First-principles data

Formula  Space group  Case  Functional  Remark  Result
a-InGaZnO (In:Ga:Zn = 2:1:3)  -  Zn atom (bonded to 4 O; to 5 O without the defect; 3.03 Å from the defect) at an O vacancy holding two H (charge 0; as two H on metals; the missing O was bonded to 1 In and 2 Zn; nearest metals Zn at 2.2 Å, In at 2.2 Å, Zn at 2.4 Å, In at 2.9 Å and Zn at 3.2 Å)  DFT-r2SCAN  not checked against measurements; a learned potential made the glass; with the core hole its sign may differ  Zn 1s BE shift (initial state only) vs. mean Zn BE of the defect-free film -0.62 eV; defect-induced initial-state shift in the Zn 1s binding energy of the same atom 0.15 eV
Mo at the (11-23)[1-100] symmetric tilt grain boundary in hcp Ru  -  substituting for Ru, 1.21 solute atoms per nm²  r²SCAN + Landauer transport  this method missed its lab check on pure metals' clean boundaries; may not be converged  RA_doped − RA_clean -0.005 fΩ m²; area-normalized resistance 0.645 fΩ m²; average reflection probability R 52.9 %; areal Landauer conductance 0.8205 ×10¹⁵ S/m²
anatase TiO2 co-doped with 1 Y on Ti and 1 F on O sites per 16 formula units  -  minimum-energy configuration among those sampled, fully optimized, Pm symmetry, axes as in undistorted anatase, ordered a ≤ b  r²SCAN+rVV10  this method missed its lab check; the cell is polar, so this may be a frozen ferroelectric's response  polar soft-mode frequency ωSM along a 250 1/cm; soft-mode frequency along the b axis 243 1/cm; frequency of the soft mode polarized along c 288 1/cm; ratio of the soft-mode dielectric strength to the ionic permittivity along a 0.59; fractional soft-mode contribution to ε_ion along b 0.39; relative weight of the soft mode in the phonon part of the permittivity (E ∥ c) 0.10
CCHC adsorbed on Rh(111) already carrying 13.9 O adatoms per square nanometre  -  slab cell with a surface area of 1.01 nm²  rev-vdW-DF2  the surface itself rearranges; the layer rearranges into a higher form than its reference, and a lower one may exist; an adsorbed state may be short-lived  sum of net atomic Bader charges over the adsorbate -0.29 e; adsorption-induced work function change -0.67 eV; highest unscaled harmonic adsorbate frequency ω_max 3108 1/cm
Zn⁺ + NH2 + 2e⁻ product channel in the electron ionization of gas-phase Zn(NH2)  -  -  ωB97M-V//ωB97X-D3(BJ)  not checked against measurements  thermodynamic threshold energy at 0 K 10.44 eV
gas-phase reaction BiMe2Cl → BiMe2 + Cl  -  -  a collision-limit estimate on r²SCAN-D4//PBE0-D3(BJ)  not checked against measurements  log10(k∞,max/s⁻¹) at 200 °C -20.1; log10(k∞,max/s⁻¹) at 300 °C -13.7; log10(k∞,max/s⁻¹) at 400 °C -9.3
Ge(110) with a monolayer of H (one on each outermost Ge atom)  -  etch step (*Ge)(*GeH)2GeH + HF(g) → (*Ge)(*GeH)2GeF + H2(g) (HF replacing H), A_cell = 1.36 nm²  transition-state theory on HSE06-D3(BJ)//r²SCAN+rVV10 with a ωB97M-V cluster correction  r2SCAN+rVV10 missed its lab check on barriers  log₁₀[r(1 Torr, 25 °C)/s⁻¹] for reaction from the gas phase (r per free site) -21.2; log₁₀[r(1 Torr, 250 °C)/s⁻¹] for reaction from the gas phase (r per free site) -10.6; log₁₀[r(1 Torr, 600 °C)/s⁻¹] for reaction from the gas phase (r per free site) -4.9; log10 k (k in s⁻¹, reaction from the adsorbed state, 25 °C) -14.2
gaseous RhCp(C2Me2)  -  name: (2-butyne)(cyclopentadienyl)rhodium  ωB97M-V without VV10//ωB97X-D3(BJ)  -  μ 0.19 D
(001)-oriented ferroelectric PbTiO3 film (P4mm) sandwiched between short-circuited iridium-terminated IrAl(001) electrodes  -  abrupt interfaces, CsCl-type IrAl strained to match a single-domain, TiO2-terminated film of 17 cation planes  RPBE on r²SCAN+rVV10 geometries  not checked against measurements; the electrode is strained by up to 8.3%; carriers spilled into the film in r2SCAN+rVV10, so barriers and fields reflect a pinned band edge, not the interface  out-of-plane electric field Ez inside the film (negative if antiparallel to P) -2.5 MV/cm
gas-phase reaction SiMe3(iPr-amd) → SiMe3 + iPr-amd  -  iPr-amd: N,N'-diisopropylacetamidinato  CCSD(T)//PBE0-D3(BJ)  not checked against measurements  bond-breaking enthalpy at 298 K 387.0 kJ mol⁻¹
SiMe3(NHSiMe3) adsorbed on fluorinated monoclinic HfO2(-111), with 18.3 F per nm²  -  non-dissociative adsorption, θ = 0.76 nm⁻²  r²SCAN+rVV10  the surface is metastable, as it has a lower form; a bond of the surface opens  adsorbate charge state from Bader charge analysis (net charge, electron gain negative) 0.08 e; vacuum level shift ΔE_vac due to adsorption -0.08 eV
amorphous ternary oxide containing gallium and zinc in a mole ratio of 1 to 5  -  Zn atom (neighbours O at 1.89, 1.97 and 2.01 Å; nearest metal Zn at 2.58 Å; 2.1 Å from the defect) at an O vacancy (charge +1; the missing O was bonded to 4 Zn; nearest metals Zn at 1.6 Å, Zn at 2.1 Å, Zn at 2.7 Å, Zn at 2.7 Å and Ga at 3.2 Å)  DFT-r2SCAN  not checked against measurements; a learned potential made the glass; the isotropic part lacks core polarization; this form is never the stable one in HSE06  zinc-67 isotropic hyperfine constant 240 MHz; principal ⁶⁷Zn hyperfine coupling constant of smallest magnitude 227 MHz; ⁶⁷Zn hyperfine coupling Ayy (intermediate-magnitude principal value) 229 MHz; ⁶⁷Zn hyperfine principal value (largest in magnitude) 262 MHz
wurtzite GaN with 16.7% Mg and 16.7% Zr on the cation sublattice  -  (0001)-oriented film at +2% biaxial strain, single Ga32Mg8Zr8N48 special quasirandom structure  DFT (LDA)  the same calculation in r2SCAN+rVV10 missed its lab check  high-frequency dielectric constant perpendicular to the c axis 6.27; high-frequency dielectric constant parallel to the c axis 6.43
BH2OC(CF3)(CHC(CF3)(O))/Cu(111)  -  -  r²SCAN+rVV10//rev-vdW-DF2  the same calculation in rev-vdW-DF2 missed its lab check on binding energies; some starts fell apart, so it may be short-lived  harmonic-oscillator adsorption free energy at 10 Pa, 200 °C 0.36 eV; harmonic-oscillator adsorption free energy at 10 Pa, 300 °C 0.64 eV; harmonic-oscillator adsorption free energy at 10 Pa, 400 °C 0.93 eV
diamond cubic silicon  -  Zn at a substitutional site adjacent to Ga at a substitutional site (Zn_Si–Ga_Si), charge 0, spin 1/2, about Cs symmetry, nucleus: Si with 4 Si at 2.36 to 2.37 Å, 3.82 Å from the atom with the most spin, mean of 2 alike  DD-PBE0 on HSE06 geometries  probably depends on the cell's size; the isotropic part lacks core polarization  ²⁹Si isotropic hyperfine coupling constant -4.42 MHz; ²⁹Si dipolar hyperfine coupling T (A∥ = a_iso + 2T) -2.62 MHz
reaction SiH(NCO)(g) + e⁻ → SiH(g) + NCO⁻(g)  -  -  B2GP-PLYP-D3(BJ)//ωB97X-D3(BJ)  not checked against measurements  thermodynamic threshold energy at 0 K 1.19 eV
monoclinic YAl3N4  Cm  Fe atom occupying an Y lattice site (Fe_Y), chemically ordered alloy  r²SCAN with HSE06 band edges  this method missed its lab check on levels  no-phonon line energy for electron trapping by the defect in charge state +1 2.59 eV; lattice relaxation energy for electron capture by the +1 charge state 0.62 eV; mean phonon energy of the q → q − 1 electron-capture transition with q = +1 86 meV; lower bound to the Huang-Rhys S factor for electron capture at a centre in charge state +1 7.3; classical electron capture barrier for charge state +1 1.56 eV; photoluminescence linewidth at 300 K for recombination of a conduction-band electron with the defect in charge state +1 0.56 eV
amorphous SiO2 with 4.1×10¹⁴ OH/cm²  -  reaction O-H* + Hf(MeCp)2Me(OMe) → O-Hf(MeCp)2Me* + MeOH (Hf(MeCp)2Me(OMe) = methoxo(methyl)bis(methylcyclopentadienyl)hafnium), in-plane cell area 1.45 nm²  rev-vdW-DF2//r²SCAN+rVV10  r2SCAN+rVV10 missed its lab check on barriers; one patch of a glass that a learned potential made; the reference surface relaxed to a lower form; the slab has a lower form  Ea from the adsorbed state 0.72 eV; saddle-point energy relative to the isolated reactants -0.73 eV
surface decomposition of AlHCl2* to AlCl2* + H* on the Al termination of Al3Ti(110)  -  -  RPBE//rev-vdW-DF2  this method puts whole depositions too far uphill  ΔEr (each adsorbed species calculated separately) 0.07 eV
rutile TiO2–ZrO2 with (100) superlattice ordering  -  space group P2, fully relaxed cell, 3/3 cation-plane repeat  r²SCAN+rVV10  not checked against measurements  effective CN of Zr atoms 6; largest deviation of Zr from its ideal lattice site 0.17 angstrom; largest deviation of O from its ideal lattice site 0.21 angstrom
an isolated pair of neutral Li and Mn atoms  -  lowest electronic state found, relative to the separate atoms  scalar-relativistic Hartree-Fock  not checked against measurements  interatomic potential at 1.3 Å 8.511 eV; interatomic potential at 1.4 Å 6.676 eV; interatomic potential at 1.5 Å 5.320 eV; interatomic potential at 1.6 Å 4.273 eV; interatomic potential at 1.8 Å 2.777 eV; interatomic potential at 2 Å 1.821 eV
Er-doped, O-deficient tetragonal ZrO2 (P42/nmc) with Er on 6.25% of cation sites and compensating vacancies on 1.56% of O sites  -  0% biaxial strain relative to the polar phase's (111) plane, lowest-energy orientation for this phase, one Zr30Er2O63 SQS cell  r²SCAN+rVV10  -  unit-cell volume per cation site 33.78 Å^3; mean in-plane stress (tensile positive) 0.6 GPa
Cl at the coincidence interface of Rh(111) with N-terminated TiN(111)  -  one solute atom per 1.00 nm², matched at 16:13 surface cells, rotated by 13.9°, TiN strained by -0.4% and -0.4%  DFT-PBEsol  the same calculation in r2SCAN missed its lab check; an idealized interface, with no sites tried inside the TiN  ΔW_sep per solute atom (Rice-Wang), solute on the TiN fracture surface, negative for embrittlement -2.72 eV
amorphous InGaZnO4 (cooled at 270 K/ps)  -  O atom (bonded to 1 Ga and 3 Zn; 3.92 Å from the defect) at interstitial H (charge -1; as H on metal; nearest metals Ga at 1.7 Å, In at 2.3 Å, Ga at 2.5 Å, Ga at 2.6 Å and Zn at 3.1 Å)  HSE06 on r²SCAN geometries  such values missed their lab check; a learned potential made the glass; usually not the lowest form at this charge  ¹⁷O C_Q -2.98 MHz
polar orthorhombic Hf0.5Zr0.5O2 (space group Pca2_1) with 3.12% of the cations replaced by Y and 3.12% by Ta  -  stress-free, single Hf15Zr15YTaO64 special quasirandom structure, collective polarization reversal through the Pbcm intermediate with oxygen crossing the cation planes  DFT-PBEsol  the same calculation in r2SCAN+rVV10 missed its lab check; real films switch at far lower fields  Ec,int from the path's maximum slope, forward direction 16.7 MV/cm; intrinsic Ec from the steepest slope of the path (backward) 17.1 MV/cm
cubic aluminum  Fm-3m  F_Al–H_i pair (with F off-center), 108-atom host supercell, solutes separated by 2.19 Å, 2 host atoms adjacent to both, 3 aluminum atoms around F and 4 around H  DFT-r2SCAN  not checked against measurements; may include binding to the vacancy beside F; the interaction reaches far, so further shells and periodic images may matter  Eb (positive if bound) 0.170 eV
clean (100) surface of TiN  -  surface Ti atom (bonded to 5 N, and to Cl of the adsorbate; level with the adsorbate-free surface's top heavy atom; one of 4 alike) beside intact adsorbed TiCl4, adsorption density 0.86 nm⁻²  PBEsol ΔSCF on r²SCAN+rVV10 geometries  its lab check passed, but had no case like this; its calibration, in a metal, may not carry over  Fermi-referenced Ti 2p3/2 XPS binding energy calibrated to a single measured peak 454.88 eV
an isolated pair of neutral F and Zn atoms  -  lowest electronic state found, classical scattering by the repulsive part of the potential, by centre-of-mass energy  scalar-relativistic MP2  not checked against measurements  MTCS at 100 eV 2.44 Å²; MTCS at 300 eV 1.40 Å²; MTCS at 1000 eV 0.666 Å²; MTCS at 3000 eV 0.306 Å²
flake-C13 adsorbed on Ir(111)  -  flake-C13: three fused rings of six bare carbon atoms, around one that they share  r²SCAN+rVV10//rev-vdW-DF2  the same calculation in rev-vdW-DF2 missed its lab check  formation energy (reference species: CH4(g), H2(g)) 23.14 eV
a-InGaZnO (In:Ga:Zn = 5:1:6)  -  O atom (bonded to 2 In and 2 Zn; 3.17 Å from the defect) at an O vacancy holding one H (charge +1; as H on metal; the missing O was bonded to 2 In and 2 Zn; nearest metals Zn at 2.2 Å, In at 2.2 Å, Zn at 2.6 Å, Zn at 2.6 Å and In at 2.7 Å)  DFT-r2SCAN  not checked against measurements; a learned potential made the glass; without the cell's charged background, about 0.2 eV higher per unit of positive charge; with the core hole its sign may differ  O 1s BE shift (initial state only) vs. mean O BE of the defect-free film 0.34 eV; defect-induced initial-state shift in the O 1s binding energy of the same atom 0.13 eV
slab model of the tetragonal Hf0.5Zr0.5O2 (101) surface (P42/nmc, free-standing, 5 cation layers)  -  orientation given in the axes of a 3.6 × 3.6 × 5.2 Å cell, Hf planes alternating with Zr planes, 4 H2O per surface, in-plane cell area 45 Å²  r²SCAN+rVV10  not checked against measurements; it may have no barrier to the lower form; sensitive to the arrangement of H; only metastable  mean d(cation–OH) for OH bonded to 3 cations on the face with higher E_vac 2.36 angstrom; mean q_Bader of OH bound to 3 cations (face with higher E_vac) -0.71 e; average cation–H2O bond length for H2O coordinated to 1 cation on the higher-vacuum-level face 2.40 angstrom; average Bader charge of H2O bonded to 1 cation on the surface with the higher vacuum level -0.02 e
polar orthorhombic (Pca21) ZrO2 with Ge on 6.25% of the cation sites  -  (001)-oriented film at 0% biaxial strain, single Zr30Ge2O64 special quasirandom structure, lowest unconstrained polarization-switching path found for 32 formula units  r²SCAN+rVV10  not checked against measurements  ΔEsw (switching barrier) 6.5 meV per formula unit